1. amorphous HfO2 with 6.7×10¹⁴ OH/cm², reaction O-H* + HfCl4 → O-HfCl3* + HCl at a full inhibitor layer of butyltrihydroxysilane (bound by Si(nBu)(OH)3 + OH* → SiC4H11O3* + H2O; 4.2 per nm²), lateral cell area: 1.19 nm²: ωB97M-V//r2SCAN+rVV10 (remark: not checked against measurements; one patch of a glass that a learned potential made; other bonds change too; the reference layer relaxed to a lower form) ΔE_rxn (separated reactants → separated products) -0.07 eV
2. bare W(110), tetraisopropoxohafnium adsorbed on a full inhibitor layer of aniline (bound by aniline → C6H6N* + ½ H2; 2.7 per nm²), 1.48 nm² cell, gas at 10 Pa: transition-state theory on optB88-vdW//r2SCAN+rVV10 (remark: not checked against measurements; with estimated vibrations) base-10 logarithm of the equilibrium fractional coverage of the intact adsorbate at 250 °C, without reactions -1.3
3. clean TiN(100), reaction [C2H5S]* + Ru(tmm)(CO)3 → [C2H5S]Ru(tmm)(CO)2* + CO (Ru(tmm)(CO)3 = tricarbonyl(trimethylenemethane)ruthenium) at a full inhibitor layer of diethyl sulfide (bound by Et2S → C2H5S* + C2H5*; 2.2 per nm²), 1.78 nm² surface unit cell, gas-phase pressure of 10 Pa: transition-state theory on optB88-vdW//r2SCAN+rVV10 (remark: not checked against measurements; other bonds change too; the separated products may be too high; with estimated vibrations) kB T² d ln k_des/dT for the gaseous product at 250 °C 0.40 eV, log10 of the first-order rate constant for desorption of the gaseous product in s⁻¹ at 250 °C 12.0
4. model SiOCH: methylated a-SiO2, 2.8 Si-CH3 nm⁻², 1.4 OH nm⁻², reaction O-H* + AlHMe2 → O-AlHMe* + CH4 (AlHMe2 = hydridodimethylaluminium) at a full inhibitor layer of (dimethylamino)trimethylsilane (bound by SiMe3(NMe2) + H* → SiC3H9* + C2H7N; 0.7 per nm²), 1.45 nm² surface unit cell, gas-phase pressure of 10 Pa: transition-state theory on r2SCAN+rVV10 (remark: not checked against measurements; one patch of a glass that a learned potential made; the slab may have a lower form; with estimated vibrations) log10 of the site-normalised net rate (s⁻¹) at 150 °C, parallel reactions not considered -8.0, log10 of the site-normalised net rate (s⁻¹) at 250 °C, parallel reactions not considered -6.8, log10 of the site-normalised net rate (s⁻¹) at 350 °C, parallel reactions not considered -5.9
5. clean Ru(0001), reaction HfCp2Me2 → C12H15Hf* + H* (by C-H scission; HfCp2Me2 = bis(cyclopentadienyl)dimethylhafnium) at a full inhibitor layer of trimethoxy(propyl)silane (bound by Si(nPr)(OMe)3 → SiC6H15O3* + ½ H2; 1.9 per nm²), less one molecule per cell,, 1.57 nm² surface unit cell, gas-phase pressure of 10 Pa: transition-state theory on r2SCAN+rVV10 (remark: not checked against measurements; assumes that the H is carried off; with estimated vibrations) log10 of the site-normalised net rate (s⁻¹) at 150 °C, parallel reactions not considered 4.1, log10 of the site-normalised net rate (s⁻¹) at 250 °C, parallel reactions not considered 4.1, log10 of the site-normalised net rate (s⁻¹) at 350 °C, parallel reactions not considered 4.1
6. clean Cu(111), reaction Hf(NMe2)4 → Hf(NMe2)3* + NMe2* (Hf(NMe2)4 = tetrakis(dimethylamido)hafnium) at a full inhibitor layer of butanoic acid (bound by nPrCOOH → C4H7O2* + ½ H2; 6.1 per nm²), lateral cell area: 1.48 nm²: optB88-vdW//r2SCAN+rVV10 (remark: not checked against measurements; a lower path may exist; a structure isn't fully relaxed; from a constrained structure, not a true saddle; the inhibitors move aside, over an unknown barrier) apparent barrier (transition state vs. separated reactants) 5.40 eV, ΔE‡ (from the adsorbed state) 6.18 eV